Computed values

[r2SCAN+rVV10] wadsleyite-type Zn2SiO4, Ag-for-Zn substitution (Ag_Zn) (site 2 of 3), 1/8 substitution: substitution energy = 3.91 eV
[PBEsol] ZrTaCSn (space group P-3m1, No. 164), N-for-C substitution (N_C) (next to 6 Zr), 1/8 substitution: substitution energy = -1.75 eV
[PBEsol] HfZr2TiSi8 (space group Amm2), Nb substituting for Zr, 1 in 8: substitution energy = 0.84 eV
[r²SCAN] Al8CuAgW2 (space group P312, No. 149), Nb-for-W substitution (Nb_W) (next to 9 Al and 3 Cu), 1/6 substitution: substitution energy = -0.54 eV
[optB88-vdW] Ga5InSr5 (space group P-6m2, No. 187), Ca-for-Sr substitution (Ca_Sr) (5-fold site), 1/15 substitution (remark: doubtful: it includes the strain energy of another functional's geometry): substitution energy = 0.00 eV
[SevenNet-l3i5 (machine-learned potential)] CsCl-type AlIr, Ni-for-Ir substitution (Ni_Ir), 1/16 substitution: substitution energy = 0.47 eV
[PBEsol] Y2VIr3 (space group R-3m), Ta substituting for V, 1 in 4: substitution energy = -0.17 eV
[r2SCAN+SOC] Rh3Y2Mg (space group P-3m1, No. 164), Ir-for-Rh substitution (Ir_Rh) (next to 4 Mg and 4 Y), 1/18 substitution (remark: doubtful: it includes the strain energy of another functional's geometry): substitution energy = 0.31 eV
[vdW-DF3-opt1] Au3Cu (space group Pm-3m), Hf substituting for Cu, 1 in 8 (remark: doubtful: it includes the strain energy of another functional's geometry): substitution energy = -1.42 eV
[r²SCAN] MoTi2 (space group I4/mmm, No. 139), Hf-for-Ti substitution (Hf_Ti), 1/18 substitution: substitution energy = 0.10 eV
[MACE-MPA-0 (machine-learned potential)] Ca6Pd2Ge (space group P31m), Pt substituting for Pd, 1 in 6: substitution energy = -0.66 eV
[HSE06] SnSb2Te4 (space group R-3m, No. 166), Ag-for-Sn substitution (Ag_Sn), 1/4 substitution (remark: doubtful: it includes the strain energy of another functional's geometry): substitution energy = 0.51 eV
[r2SCAN+SOC] GaRh5Mg2B2 (space group P4/mbm, No. 127), Cl-for-B substitution (Cl_B), 1/8 substitution (remark: doubtful: it includes the strain energy of another functional's geometry): substitution energy = 4.20 eV
[HSE06+D3(BJ)] ordered MoS1.5Te0.5 (space group P-3m1, No. 164), Se-for-Te substitution (Se_Te), 1/6 substitution (remark: doubtful: it includes the strain energy of another functional's geometry): substitution energy = -0.98 eV
[SOGGA] V4InC2As (space group P-6m2), Ti substituting for V (site 2 of 2), 1 in 16: substitution energy = -0.63 eV
[HSE06] MoRb2O2S2 (space group C2/c, No. 15), W-for-Mo substitution (W_Mo), 1/4 substitution (remark: doubtful: two programs disagree under PBEsol): substitution energy = -0.47 eV
[HSE06] W3NbSe5Te3 (space group P3m1, No. 156), N-for-Se substitution (N_Se) (site 3 of 5), 1/15 substitution (remark: doubtful: it includes the strain energy of another functional's geometry): substitution energy = 1.72 eV
[r2SCAN+rVV10] Ag3PSe4 (space group Pmn21, No. 31), Be-for-P substitution (Be_P), 1/4 substitution (remark: doubtful: it includes the strain energy of another functional's geometry): substitution energy = 0.28 eV
[LDA] In6AsSb5 (space group P4mm, No. 99), Pb-for-In substitution (Pb_In) (next to 2 In and 8 Sb), 1/12 substitution (remark: doubtful: it includes the strain energy of another functional's geometry): substitution energy = 0.08 eV
[MS2] lithium niobite (NbLiO2), Mg-for-Li substitution (Mg_Li), 1/8 substitution (remark: doubtful: it includes the strain energy of another functional's geometry): substitution energy = 1.59 eV
[r²SCAN] HgCd5Se4Te2 (space group Cm, No. 8), As-for-Te substitution (As_Te) (next to 3 Cd and 1 Hg), 1/6 substitution: substitution energy = 1.38 eV
[r²SCAN] Co3RuSr2Ge4 (space group C222, No. 21), Fe-for-Co substitution (Fe_Co) (site 2 of 3), 1/9 substitution: substitution energy = 0.65 eV
[r²SCAN] CoRu3Y2Si4 (space group P-4m2, No. 115), Ir-for-Co substitution (Ir_Co), 1/4 substitution: substitution energy = -1.36 eV
[r2SCAN+D3(BJ)] rutile GeO2, P-for-Ge substitution (P_Ge), 1/16 substitution: substitution energy = 1.95 eV